Simulation summary

rutile MnF₂, lattice parameters set to FeF₂ values by DFT (PBE) => mean distance to the nearest neighbour 2.039 Å, mean distance from the Mn site to its 6 nearest neighbours 2.098 Å
MnNiCl₄, two-dimensional structure, lattice parameters set to CdNiCl₄ values by DFT (PBEsol) => mean distance to the nearest neighbour 2.420 Å, height between the outermost atoms 2.621 Å, mean distance from the Mn site to its 6 nearest neighbours 2.525 Å
Ga₃AsBi₂ (Imm2), lattice parameters set to Ga₃AsSb₂ values by DFT (PBEsol) => mean distance to the nearest neighbour 2.498 Å, mean distance from the Bi site to its 4 nearest neighbours 2.663 Å
Cd3TeO6 (P21/c), +3% biaxial strain in the (010) plane, other dimensions held by DFT (PBEsol) => mean distance to the nearest neighbour 2.054 Å, shortest distance from O to its first shell of neighbours 1.962 Å, longest distance from O to its first shell of neighbours 1.982 Å